Calculated properties

| Formula | Symmetry | System | Functional | Remark | Result |
|---|---|---|---|---|---|
| CoPtNi3Al3 | No. 99 | (110)-oriented surface, film 10.0 angstroms in thickness | r2SCAN+rVV10 | - | density of states N(E) averaged over approximately EF ± 0.2 eV 0.622 states/eV per atom |
| TaSn2 | No. 70 | (010)-oriented surface, film 4.9 angstroms in thickness | DFT-r2SCAN | - | density of states N(E) averaged over approximately EF ± 0.2 eV 0.701 states/eV per atom |
| Pd3Ni3Ge2Si | No. 189 | - | DFT-HSE06 | - | density of states N(E) averaged over approximately EF ± 0.2 eV 0.199 states/eV per atom |
| BaAg2InSe4 | No. 121 | (100)-oriented surface, film 3.6 angstroms in thickness | r2SCAN+D3(BJ)-ATM+SOC | - | density of states N(E) averaged over approximately EF ± 0.2 eV 1.201 states/eV per atom |
| Zr5Ru4Cu | No. 123 | (110)-oriented surface, film 9.1 angstroms in thickness | DFT-HSE06 | - | density of states N(E) averaged over approximately EF ± 0.2 eV 0.614 states/eV per atom |
| VPt2S4Te2 | No. 12 | atomically thin sheet, 2 monolayers | r2SCAN+D3(BJ) | - | density of states N(E) averaged over approximately EF ± 0.2 eV 0.130 states/eV per atom; maximum local spin moment 1.411 Bohr magnetons |
| NiBiTe | Pmn21 | (110) surface, 12.7 Å film | DFT-HSE06 | - | density of states N(E) averaged over approximately EF ± 0.2 eV 0.459 states/eV per atom |
| Mg2YAu2 | I4/mmm | - | DFT-PBEsol | - | density of states N(E) averaged over approximately EF ± 0.2 eV 0.518 states/eV per atom; C11 80.76 GPa; C12 82.70 GPa; C13 66.52 GPa; C33 142.7 GPa; C44 24.71 GPa |
| Ca2Ni2Zn | Immm | - | DFT-HSE06 | - | density of states N(E) averaged over approximately EF ± 0.2 eV 0.361 states/eV per atom |
| HfRu2Si2 | I4/mmm | - | DFT-HSE06 | - | density of states N(E) averaged over approximately EF ± 0.2 eV 0.240 states/eV per atom |
| Sc5Ru4Pt | No. 123 | (101)-oriented surface, film 9.4 angstroms in thickness | DFT-HSE06 | - | density of states N(E) averaged over approximately EF ± 0.2 eV 0.574 states/eV per atom |
| CaTl3 | No. 221 | - | DFT-PBEsol | - | density of states N(E) averaged over approximately EF ± 0.2 eV 0.548 states/eV per atom; average electron speed at the Fermi level 8.947 10⁵ m/s |
| RhCoAl2 | Fm-3m | (110) surface, 12.3 Å film | WC | - | density of states N(E) averaged over approximately EF ± 0.2 eV 0.454 states/eV per atom |
| Ti3TaSn2 | No. 164 | (10-10)-oriented surface, film 16.1 angstroms in thickness | rVV10 | - | density of states N(E) averaged over approximately EF ± 0.2 eV 0.922 states/eV per atom |
| TiPt2CuAl2 | No. 10 | (110)-oriented surface, film 3.8 angstroms in thickness | DFT-HSE06 | doubtful | density of states N(E) averaged over approximately EF ± 0.2 eV 0.451 states/eV per atom |
| Mg3PdGa2Al3 | No. 189 | (10-10)-oriented surface, film 17.8 angstroms in thickness | HLE17 | - | density of states N(E) averaged over approximately EF ± 0.2 eV 0.387 states/eV per atom |